Crystal  Symmetry  Case  Functional  Remark  Smallest aluminum–nitrogen separation at maximum stress between atoms that were neighbours at zero strain [Å]  Largest separation of initially neighbouring aluminum and nitrogen atoms at the highest stress reached [Å]  Smallest silicon–nitrogen separation at maximum stress between atoms that were neighbours at zero strain [Å]  Largest separation of initially neighbouring silicon and nitrogen atoms at the highest stress reached [Å]
AlN  P6₃mc  ordered Si-for-Al substitution (1 per 8 Al sites), B4 parent lattice, cell formula Al₇SiN₈, cell symmetry P3m1, total charge 0, tensile axis [0001], uniaxial stress conditions  r²SCAN  run without spin, though a magnetic state lies lower at the highest stress  1.88  2.24  1.78  1.88